Calculated properties

| formula | symmetry | method | result |
|---|---|---|---|
| Mo3S7 (molybdenum sulfide) | C2 | r²SCAN+rVV10 | computed minimum direct energy gap 1.14 eV |
| ScMoO4 | Pbcn | r²SCAN+U | mean atomic volume 12 A^3/atom |